## ZnAl2Se4 in I-42m
WC results
remark: doubtful: it includes the strain energy of another functional's geometry
total energy with respect to the P-42m structure: -0.18 meV per atom

## LaScO$_3$ in P6$_3$/mmc, No. 194
r2SCAN results
formation enthalpy: -3.74 eV per atom

## Nb$_3$W$_5$ in Cmmm, No. 65
SCAN+rVV10 results
theoretical E$_g$: 0.00 eV

## AlNbO$_4$ in I4$_1$md, No. 109
mBJ results
directionally averaged hole effective mass (harmonic mean): 1.998 m_e